[PBEsol] (Al, Ta) co-doped monoclinic Hf₀.₅Zr₀.₅O₂ (P21/c) with 6.25% Al and 6.25% Ta on the cation sites, on a (001) polar-phase template at 0% epitaxial strain, in its own energetically favored orientation, one Hf₁₄Zr₁₄Al₂Ta₂O₆₄ quasirandom configuration (remark: not checked against measurements): theoretical VBM–CBM gap (counting any defect levels) = 3.5 eV